a-HfO2 (6.7 OH/nm²), band of the bend of OH bonded to two Hf (mixed with the antisymmetric Hf-O stretch of OH bonded to two Hf; the 3rd highest in wavenumber of 4 such; one mode per cell) at the reacting site after the step O-H* + HfCl4 → O-HfCl3* + HCl, lateral cell size 1.2 nm²
functional: rev-vdW-DF2
remark: such values missed their lab check in r2SCAN+rVV10; one small patch, and a learned potential made the glass; the product may have lower forms
ω_harm: 593 cm^-1

isolated osmium adatom at an A step on Os(0001)
functional: transition-state theory on r²SCAN+rVV10
remark: this method missed its lab check on barriers
hopping rate per path for step descent at 25 °C: 4.4e-06 s⁻¹
hopping rate per path for step descent at 100 °C: 0.019 s⁻¹
hopping rate per path for step descent at 250 °C: 250 s⁻¹
hopping rate per path for step descent at 400 °C: 48000 s⁻¹

oxygen vacancy (V_O) close to the interface between amorphous Al2O3 and amorphous SiO2, 0.5 Å into the amorphous SiO2 from interface 1, total charge 0, reaction: the O vacancy + H2 → 2 H on its cations
functional: RPBE
remark: one path at one site in one model; not checked against measurements
forward energy barrier: 2.58 eV
back-reaction barrier, Eb,rev: 2.53 eV
reaction energy (negative = exothermic): 0.05 eV

amorphous InGaZnO4 of low density (5.53 g/cm³), O atom (neighbours Ga at 1.81 Å (which has 4 O), Ga at 1.86 Å (3 O), In at 2.14 Å (6 O); 3.06 Å from the defect) at an O vacancy (charge 0; the missing O was bonded to 1 Ga and 2 Zn; nearest metals Ga at 1.4 Å, Zn at 1.8 Å, Ga at 2.9 Å, Zn at 3.1 Å and Ga at 3.8 Å)
functional: r²SCAN with a full core hole
remark: such values missed their lab check; a learned potential made the glass
O K-edge onset energy relative to that of the same atom in the defect-free cell: -0.25 eV
defect-induced shift of the same atom's O K-edge absorption centroid: 0.03 eV

α-PdCl2(110), reaction Pd(en)* + 2 Cl* → Pd vacancy + PdCl2(en)(g) (en = ethylenediamine) at a top Pd atom (originally bonded to 4 Cl), lateral cell area of 1.55 nm²
functional: r²SCAN+rVV10
remark: not checked against measurements
E_des of the etch product: 3.66 eV

Na-Sc co-doped wurtzite ZnO with 8.33% Na and 8.33% Sc on the cation sites, fully relaxed Zn40Na4Sc4O48 supercell, one special quasi-random structure
functional: DFT-PBEsol
remark: the same calculation in HSE06 missed its lab check
theoretical VBM–CBM gap (counting any defect levels): 0.90 eV

BP (F-43m) with C on 6.25% of the P sites (2.7×10²¹ cm⁻³), periodic array of neutral dopants, at the undoped r2SCAN lattice, no spin-orbit coupling
functional: TASK on r²SCAN geometries
remark: not checked against measurements
shift of the valence band maximum on doping, referenced to the host atomic cores: 0.183 eV
unfolded spectral weight of the valence band maximum: 97 %
fraction of the valence band edge state on carbon: 4.2 %
change in CBM energy due to doping, with the host atom cores as reference: 0.199 eV
CBM spectral weight: 99 %
projection of the CBM state onto C: 0.7 %

4H-SiC, substitutional S on the Si site, 4H polytype, charge -1, spin 1/2, on the quasi-cubic site of Si, about Cs symmetry, nucleus: C with 1 S at 1.87 Å and 3 Si at 1.88 Å, 3.27 Å from the atom with the most spin
functional: DD-PBE0 on HSE06 geometries
N↑ − N↓ in the atom's Voronoi cell: 0.127 electrons

single interstitial Ni atom in a-Si4O5N2, charge state +2, EF at midgap, averaged over the lowest-energy site of each cell
functional: r²SCAN+rVV10 on r²SCAN geometries
remark: not checked against measurements; a learned potential made the glass
dissolution energy relative to bulk Ni: 3.52 eV
solution energy referenced to the isolated Ni atom: -1.33 eV

Al vacancy near the interface of SiO2 on polar Al0.25Ga0.75N surfaces, 5.8 Å from interface 1 toward the Al0.25Ga0.75N bulk, metal-polar (0001) Al0.25Ga0.75N/SiO2 boundary, bonds to 4 N
functional: DFT-HSE06
remark: one site in one model; the defect moves or rebonds away from this site; not converged with the cell's size; an unsure charge correction; this method missed its lab check
(+4/+3) charge transition level above the VBM of Al0.25Ga0.75N: 0.31 eV
thermodynamic transition level (+4/+3), energy below the conduction band edge of Al0.25Ga0.75N: 3.41 eV
(+4/+3) charge transition level above the a-SiO2 VBM: 1.20 eV
energy from the +4/+3 transition level up to the amorphous SiO2 CBM: 6.27 eV
(+3/0) charge transition level above the VBM of Al0.25Ga0.75N: 1.23 eV
thermodynamic transition level (+3/0), energy below the conduction band edge of Al0.25Ga0.75N: 2.49 eV

(110) face of bare copper, ordered monolayer of the thiol C12H26S (R-SH → RS* + ½ H2, R = dodecyl)
functional: BEEF-vdW on rev-vdW-DF2 geometries
remark: not checked against measurements; without the metal adatoms that real thiolates bind; a thicker slab binds a little more weakly; a small difference, which magnifies errors
energy change per molecule added on taking the packing density from 3.72 to 4.46 per nm² (negative if energy is released): -1.9 eV
energy change per molecule added on taking the packing density from 4.46 to 5.58 per nm² (negative if energy is released): -2.2 eV

clean (0001) surface of cobalt, band of the bend of CH bonded to two C and Co (mixed with the bend of CH bonded to two C; the highest in wavenumber of 3 such; 2 modes per cell) at the reacting site after the step aniline → NHPh* + H* (aniline dissociates at a bond to H), lateral cell size 0.8 nm²
functional: r²SCAN+rVV10
remark: not checked against measurements; the product may have lower forms
infrared intensity per cell for polarization perpendicular to the surface: 0.3 km/mol

Sc impurity replacing Zr at the 180° DW on (010) in the polar o-phase (Pca2_1) of ZrO2, Pbca-type wall (tetragonal X2⁻ mode changes sign, polar layers in register), net charge -1, defect at fractional position (0, 0, 0) of the nonpolar parent, wall area 54 Å² per defect, wall migration by the shift-across path (O crosses the cation plane)
functional: HSE06 on r²SCAN+rVV10 geometries
remark: not checked against measurements
domain-wall propagation barrier in the absence of the defect, at equal wall area: 0.768 eV

acac adsorbed on Al/Cu-terminated η2-CuAl(001) (axes b < c < a), acac: acetylacetonate
functional: r²SCAN+rVV10//rev-vdW-DF2
remark: the same calculation in rev-vdW-DF2 missed its lab check
energy of formation from CH4(g), H2O(g) and H2(g): 3.45 eV

1.3×10²¹ cm⁻³ Be-doped SiC (polytype 4H, P63mc, Si-site dopant fraction 2.78%), charge-neutral periodic doping, hexagonal site bonded to 4 carbon atoms, cell fixed to the undoped r2SCAN lattice, dopant site symmetry 3m, no spin-orbit interaction
functional: TASK on r²SCAN geometries
remark: not checked against measurements; another form is close in energy, and other methods may prefer it
projection of the CBM state onto Be: 0.2 %
CBM spin splitting (minority − majority): 0.004 eV

GaAs in F-43m, Ge on As's site at the Ga core of the perfect 60° dislocation, Burgers vector 1/2⟨110⟩, line along ⟨110⟩, glide plane (111), core structure: glide set, with a 5/7 ring and a single period, one defect per 16.0 Å of line
functional: HSE06 on r²SCAN geometries
remark: the same calculation in r2SCAN missed its lab check in Si; includes the potential of a charged line, which depends on the cell
binding energy to the dislocation (positive = attractive) at a Fermi level 0.17 eV above the VBM: 0.53 eV
binding energy to the dislocation (positive = attractive) at a Fermi level 1.08 eV above the VBM: 0.53 eV